## Co$_5$CuTi$_6$ (Cmmm), biaxially strained by +2% in the (100) plane, cell otherwise fixed
EAM (force field) results
energy difference ΔE with respect to the unstrained lattice: 9.904 meV atom⁻¹
mean biaxial stress (tension positive): 5.298 GPa

## TiPt$_2$S$_3$Se$_3$ (P3m1), under biaxial strain of -1.6% in the (0001) plane
r2SCAN+D3(BJ) results
energy difference ΔE with respect to the unstrained lattice: 5.998 meV atom⁻¹
mean biaxial stress (tension positive): -2.877 GPa

## Sc$_2$S$_2$Se (Immm), shear strain of +4.5% between the [001] and [100] directions
r2SCAN results
energy difference ΔE with respect to the unstrained lattice: 6.739 meV atom⁻¹
shearing stress: 2.091 GPa

## MnFe$_3$ (Pmma), [100] axis strained uniaxially by +3%
MEAM (force field) results
energy difference ΔE with respect to the unstrained lattice: 6.634 meV atom⁻¹
stress along the uniaxial loading direction (positive for tension): 5.954 GPa

## Cu$_7$Ag (P-6m2), under biaxial strain of +1.5% in the (10-10) plane
MACE-MPA-0 (machine-learned potential) results
energy difference ΔE with respect to the unstrained lattice: 3.146 meV atom⁻¹
mean biaxial stress (tension positive): 2.568 GPa

## β-SnSe, [001] axis strained uniaxially by +1%
rev-vdW-DF2 results
energy difference ΔE with respect to the unstrained lattice: 0.434 meV atom⁻¹
stress along the uniaxial loading direction (positive for tension): 0.536 GPa

## Y$_5$Cu$_4$Ga (P4/mmm), [001] axis strained uniaxially by +2.4%
r2SCAN results
remark: doubtful
energy difference ΔE with respect to the unstrained lattice: 3.962 meV atom⁻¹

## antiperovskite Sr3SnO (Pm-3m), +4.5% shear strain between [110] and [001]
r2SCAN results
energy difference ΔE with respect to the unstrained lattice: 7.279 meV atom⁻¹
shearing stress: 1.888 GPa